First-principles data

Na2AgF4 (space group P21/c, #14); r2SCAN meta-GGA; nearest neighbours (Ag–F): 2.09 Å; nearest neighbours (Na–F): 2.24 Å
CaGa4O7 (space group C2/c); HSE06 hybrid DFT; calculated band gap: 4.5 eV